## Sn–O bond cleavage in Sn(OH)-OSnOH (a cluster model of SnO) by HCl in aqueous solution, microsolvated by 3 additional H2O, c(preassociated etchant) = 1 mol/L, entering ligand first adds to the metal center
ωB97M-V/C-PCM//B3LYP-D4 results
remark: this method missed its lab check; includes the metal's uptake of water; the metal may hold too few waters; forms with a further bridge, which can be much lower, were left out
Gibbs free energy of association of the separated reactants into the reactant complex at 25 °C: -138.1 kJ/mol
first-step Gibbs energy barrier relative to the infinitely separated reactants (Sn–Cl bond making, Sn–O bond breaking and H transfer, 25 °C): -143.3 kJ/mol
G(intermediate) − G(separated reactants) at 25 °C (bond intact, new non-aqua ligand on the metal): -139.8 kJ/mol
G<sub>rel</sub> of the product complex (25 °C, reference: infinitely separated reactants): -131.7 kJ/mol

## H<sub>3</sub>PO<sub>4</sub>-mediated Si–O bond hydrolysis in SiF<sub>3</sub>–OSiF<sub>3</sub> (SiO<sub>2</sub> cluster model) in water, plus 3 explicit H2O, etchant conc. 1 M, proceeding associatively
LC-ωPBE-D3(BJ)/SMD//B3LYP-D4 results
remark: this method missed its lab check
Gibbs free energy of association of the separated reactants into the reactant complex at 25 °C: 27.4 kJ/mol
free energy of the Si–O bond-forming transition state TS1 relative to the isolated reactants at 25 °C: 34.7 kJ/mol
ΔG for forming the first intermediate, an adduct, from the separate reactants at 25 °C: -0.9 kJ/mol
relative Gibbs energy of the adduct INT2 (25 °C, separated reactants as zero): -1.2 kJ/mol
Gibbs free energy of TS3 (Si-O bond cleavage and H transfer) relative to the separated reactants at 25 °C: 15.9 kJ/mol
G<sub>rel</sub> of the product complex (25 °C, reference: infinitely separated reactants): 10.8 kJ/mol

## reaction SiF<sub>3</sub>-OAl(OH)<sub>2</sub>(H<sub>2</sub>O) + H<sub>3</sub>PO<sub>4</sub> (aqueous Si–O cleavage, Al silicate cluster model), plus 3 explicit H2O, etchant conc. 1 M, proceeding associatively
ωB97M-V/SMD//B3LYP-D4 results
remark: this method missed its lab check; includes the metal's uptake of water; the metal may hold too few waters; forms with a further bridge, which can be much lower, were left out
Gibbs free energy of association of the separated reactants into the reactant complex at 25 °C: -25.6 kJ/mol
relative Gibbs energy of TS1 (Si-O bond forming and H transfer, 25 °C, separated reactants taken as zero): -2.5 kJ/mol
ΔG for forming the first intermediate, an adduct, from the separate reactants at 25 °C: -33.6 kJ/mol
ΔG‡ of TS2 (2 H transfers) measured from the separated reactants at 25 °C: 6.4 kJ/mol
relative Gibbs energy of the adduct INT2 (25 °C, separated reactants as zero): -11.0 kJ/mol
Gibbs free energy of TS3 (Si-O bond formation) relative to the separated reactants at 25 °C: -6.5 kJ/mol

## aqueous-phase attack of the HF<sub>2</sub>⁻ ion that cleaves the Si–N bond of Si(NH<sub>2</sub>)<sub>3</sub>-NH<sub>2</sub> (a cluster representing silicon nitride), plus 2 explicit H2O, etchant conc. 1 M, proceeding associatively
ωB97M-V/SMD//B3LYP-D4 results
remark: this method missed its lab check
Gibbs free energy of association of the separated reactants into the reactant complex at 25 °C: 26.2 kJ/mol
free energy of the Si–F bond-forming transition state TS1 relative to the isolated reactants at 25 °C: 42.4 kJ/mol
ΔG for forming the first intermediate, an adduct, from the separate reactants at 25 °C: -20.3 kJ/mol
relative Gibbs energy of the adduct INT2 (25 °C, separated reactants as zero): -19.4 kJ/mol
Gibbs energy at 25 °C of the second transition state, where the silicon–nitrogen bond breaks, referenced to infinitely separated reactants: 6.3 kJ/mol
G<sub>rel</sub> of the product complex (25 °C, reference: infinitely separated reactants): -60.0 kJ/mol

## breaking by water, helped by H<sub>3</sub>PO<sub>4</sub>, of the Si-Si bond of an edge SiH(OH)-Si on a ten-atom silicon cage capped with H (a (100)-face cluster model of silicon), in aqueous solution, plus 3 explicit H2O, etchant conc. 1 M, proceeding associatively
r²SCAN-D4/SMD//B3LYP-D4 results
remark: this method missed its lab check
Gibbs free energy of association of the separated reactants into the reactant complex at 25 °C: 5.0 kJ/mol
ΔG for forming the first intermediate, an adduct, from the separate reactants at 25 °C: 73.4 kJ/mol
ΔG<sub>TS2</sub> (Si-Si breaking, T = 25 °C, relative to the free reactants): 92.8 kJ/mol
free energy of intermediate 2, with the bond cleaved and a new group on the centre, relative to the isolated reactants at 25 °C: 65.5 kJ/mol
free energy at 25 °C of the third activated complex (2 hydrogen transfers) with the separated reactants taken as zero: 55.9 kJ/mol
G<sub>rel</sub> of the product complex (25 °C, reference: infinitely separated reactants): -47.2 kJ/mol

## the aqueous cleavage of the Y-O bond of Y(OH)2(H2O)-OY(OH)2(H2O) (a cluster model of Y2O3) by water, 3 further explicit waters, in pure water, hydrolysis
LC-ωPBE-D3(BJ)/SMD//B3LYP-D4 results
remark: this method missed its lab check; includes the metal's uptake of water; the metal may hold too few waters; forms with a further bridge, which can be much lower, were left out
Gibbs free energy of association of the separated reactants into the reactant complex at 25 °C: -66.5 kJ/mol
relative Gibbs free energy of the Y–O cleavage TS at 25 °C (separated reactants = 0): -30.2 kJ/mol
G<sub>rel</sub> of the product complex (25 °C, reference: infinitely separated reactants): -40.4 kJ/mol

## wet-etch step in which aqueous OH⁻ breaks the Si-Ge bond of the SiGe cluster model Si(OH)F<sub>2</sub>-GeH<sub>3</sub>, plus 3 explicit H2O, etchant conc. 1 M, proceeding associatively
ωB97M-V/SMD//B3LYP-D4 results
remark: this method missed its lab check
Gibbs free energy of association of the separated reactants into the reactant complex at 25 °C: -32.2 kJ/mol
Gibbs activation energy ΔG‡ of TS1 measured from the separate reactants (2 H transfers with formation of the Si-O bond, 25 °C): 17.3 kJ/mol
ΔG for forming the first intermediate, an adduct, from the separate reactants at 25 °C: -53.2 kJ/mol
Gibbs energy at 25 °C of the second transition state, where the silicon–germanium bond breaks, referenced to infinitely separated reactants: -23.4 kJ/mol
free energy of intermediate 2, with the bond cleaved and a new group on the centre, relative to the isolated reactants at 25 °C: -49.1 kJ/mol
TS3 free energy referenced to the free reactants (H transfer, 25 °C): -42.9 kJ/mol

## Zr–O bond cleavage in Zr(OH)<sub>3</sub>-OZr(OH)<sub>3</sub> (a cluster model of ZrO<sub>2</sub>) by H<sub>3</sub>PO<sub>4</sub> in aqueous solution, extra explicit waters: 6, etchant: 1 M, path: new group binds to the metal first
ωB97M-V/C-PCM//B3LYP-D4 results
remark: this method missed its lab check; includes the metal's uptake of water; the metal may hold too few waters; forms with a further bridge, which can be much lower, were left out
Gibbs free energy of association of the separated reactants into the reactant complex at 25 °C: -147.1 kJ/mol
free energy of the Zr–O bond-forming transition state TS1 relative to the isolated reactants at 25 °C: -109.2 kJ/mol
G(intermediate) − G(separated reactants) at 25 °C (bond intact, new non-aqua ligand on the metal): -157.5 kJ/mol
Gibbs energy at 25 °C of the second transition state, where the zirconium–oxygen bond breaks, referenced to infinitely separated reactants: -88.9 kJ/mol
G<sub>rel</sub> of the product complex (25 °C, reference: infinitely separated reactants): -158.3 kJ/mol

## wet chemical oxidation of the Ge-Si bond in SiGe (cluster model GeH<sub>2</sub>F-SiH<sub>3</sub>) by aqueous H<sub>2</sub>O<sub>2</sub>, stepwise oxidation mechanism, 3 additional explicit waters, etchant concentration 1 mol/L
ωB97M-V/C-PCM//B3LYP-D4 results
remark: this method missed its lab check
Gibbs free energy of association of the separated reactants into the reactant complex at 25 °C: 19.8 kJ/mol
intermediate Gibbs free energy w.r.t. reactants at infinite separation (unbroken bond, 25 °C): 76.8 kJ/mol
Gibbs energy of the second transition state relative to the separated reactants (Ge-O forms, Ge-Si breaks and O-O breaks, 25 °C): 111.5 kJ/mol
G<sub>rel</sub> of the product complex (25 °C, reference: infinitely separated reactants): -431.2 kJ/mol

## cleavage of Si-O in Si(CH<sub>2</sub>CH<sub>2</sub>CF<sub>3</sub>)(OH)<sub>2</sub>-OSiH<sub>3</sub> by the HF/H<sub>3</sub>O⁺ pair in water, Si(CH<sub>2</sub>CH<sub>2</sub>CF<sub>3</sub>)(OH)<sub>2</sub>-OSiH<sub>3</sub> being a cluster model of either a low-k film or a silane monolayer, 3 extra explicit H2O, [preassociated etchant] = 1 M, associative mechanism
ωB97M-V/SMD//B3LYP-D4 results
remark: this method missed its lab check
Gibbs free energy of association of the separated reactants into the reactant complex at 25 °C: 24.6 kJ/mol
Gibbs activation energy ΔG‡ of TS1 measured from the separate reactants (3 H transfers with formation of the Si-F bond, 25 °C): 70.4 kJ/mol
ΔG for forming the first intermediate, an adduct, from the separate reactants at 25 °C: 29.5 kJ/mol
G<sub>rel</sub> of the 2nd TS (H transfer, 25 °C, reference: reactants at infinite separation): 53.2 kJ/mol
relative Gibbs energy of the adduct INT2 (25 °C, separated reactants as zero): 45.0 kJ/mol
Gibbs free energy of the third intermediate (adduct) relative to the separated reactants at 25 °C: 40.7 kJ/mol

## the aqueous cleavage of the Si-P bond of SiF3-PH2 (a cluster model of phosphorus-doped silicon) by HF, 3 further explicit waters, etchant at 1 mol/L, associative path
PBE0-D3(BJ)/SMD//B3LYP-D4 results
remark: this method missed its lab check
Gibbs free energy of association of the separated reactants into the reactant complex at 25 °C: 37.2 kJ/mol
Gibbs activation energy ΔG‡ of TS1 measured from the separate reactants (2 H transfers with formation of the Si-F bond, 25 °C): 38.0 kJ/mol
ΔG for forming the first intermediate, an adduct, from the separate reactants at 25 °C: 6.4 kJ/mol
ΔG‡ of TS2 (2 H transfers) measured from the separated reactants at 25 °C: 28.7 kJ/mol
relative Gibbs energy of the adduct INT2 (25 °C, separated reactants as zero): -13.3 kJ/mol
Gibbs free energy of TS3 (Si-O bond formation) relative to the separated reactants at 25 °C: -2.3 kJ/mol

## the aqueous cleavage of the Si-B bond of SiH2(OH)-BH3⁻ (a cluster model of boron-doped silicon) by OH⁻ with N(CH3)4⁺, 3 further explicit waters, etchant at 1 mol/L, its parts already together, direct path with no adduct
PBE0-D3(BJ)/SMD//B3LYP-D4 results
remark: this method missed its lab check
Gibbs free energy of association of the separated reactants into the reactant complex at 25 °C: 7.1 kJ/mol
TS1 Gibbs energy minus the sum of the isolated reactant Gibbs energies (H transfer, T = 25 °C): 134.0 kJ/mol
intermediate Gibbs free energy w.r.t. reactants at infinite separation (unbroken bond, 25 °C): 68.3 kJ/mol
Gibbs energy of the second transition state relative to the separated reactants (Si-O forms, Si-B breaks and 2 H transfers, 25 °C): 116.0 kJ/mol
G<sub>rel</sub> of the product complex (25 °C, reference: infinitely separated reactants): -95.5 kJ/mol

## the aqueous cleavage of the Si-C bond of Si(OH)3-CH3 (a cluster model of a low-k organosilicate) by acid hydrolysis with H3O⁺, 2 further explicit waters, etchant at 1 mol/L, dissociative path
LC-ωPBE-D3(BJ)/SMD//B3LYP-D4 results
remark: this method missed its lab check; probably too high, as the hydronium must stay beside the bond
Gibbs free energy of association of the separated reactants into the reactant complex at 25 °C: 26.2 kJ/mol
Gibbs energy of the first transition state relative to the separated reactants (Si-C breaks and H transfer, 25 °C): 165.7 kJ/mol
Gibbs energy of the first intermediate relative to the separated reactants (with the bond broken and nothing in its place, 25 °C): 133.8 kJ/mol
G(INT2) − G(separated reactants) at 25 °C (bond cleaved, no new bond in its place): 144.8 kJ/mol
ΔG of TS3 vs. separated reactants (Si-O bond forming, 2 H transfers, 25 °C): 156.3 kJ/mol
G<sub>rel</sub> of the product complex (25 °C, reference: infinitely separated reactants): -50.2 kJ/mol

## aqueous-phase attack of the H<sub>2</sub>PO<sub>4</sub>⁻ ion that cleaves the Si–N bond of Si(NH<sub>2</sub>)<sub>2</sub>(OH)-NH<sub>2</sub> (a cluster representing silicon nitride), plus 3 explicit H2O, etchant conc. 1 M, proceeding associatively
r²SCAN-D4/SMD//B3LYP-D4 results
remark: this method missed its lab check
Gibbs free energy of association of the separated reactants into the reactant complex at 25 °C: -5.2 kJ/mol
free energy of the Si–O bond-forming transition state TS1 relative to the isolated reactants at 25 °C: 16.3 kJ/mol
ΔG<sub>IM</sub> relative to the sum of the isolated reactants (adduct intermediate, T = 25 °C): -35.4 kJ/mol
Gibbs energy at 25 °C of the second transition state, where the silicon–nitrogen bond breaks, referenced to infinitely separated reactants: -18.7 kJ/mol
G<sub>rel</sub> of the product complex (25 °C, reference: infinitely separated reactants): -84.8 kJ/mol

## wet-etch step in which aqueous HF<sub>2</sub>⁻ breaks the Si-O bond of the SiO<sub>2</sub> cluster model SiF<sub>3</sub>-OSi(OH)<sub>3</sub>, plus 2 explicit H2O, etchant conc. 1 M, proceeding associatively
ωB97M-V/C-PCM//B3LYP-D4 results
remark: this method missed its lab check
Gibbs free energy of association of the separated reactants into the reactant complex at 25 °C: 0.5 kJ/mol
ΔG for forming the first intermediate, an adduct, from the separate reactants at 25 °C: -30.6 kJ/mol
Gibbs energy change from the separated reactants to transition state 2 (formation of the Si–F bond accompanied by hydrogen transfer) at 25 °C: 3.5 kJ/mol
relative Gibbs energy of the adduct INT2 (25 °C, separated reactants as zero): -16.4 kJ/mol
Gibbs free energy of the third intermediate (adduct) relative to the separated reactants at 25 °C: -40.9 kJ/mol
Gibbs free energy change at 25 °C on going from the separated reactants to transition state 4 (breaking of the Si-O bond): -24.4 kJ/mol

## Ge–Ge bond oxidation in GeH<sub>2</sub>(GeH<sub>3</sub>)-GeH<sub>3</sub> (a germanium cluster model) by H<sub>2</sub>O<sub>2</sub> in aqueous solution, concerted oxidation with 4 additional explicit waters, etchant concentration 1 mol L⁻¹
ωB97M-V/SMD//B3LYP-D4 results
remark: this method missed its lab check
Gibbs free energy of association of the separated reactants into the reactant complex at 25 °C: 25.7 kJ/mol
Gibbs energy of the transition state relative to the separated reactants (2 Ge-O bonds form, Ge-Ge breaks and O-O breaks, 25 °C): 166.3 kJ/mol
G<sub>rel</sub> of the product complex (25 °C, reference: infinitely separated reactants): -329.5 kJ/mol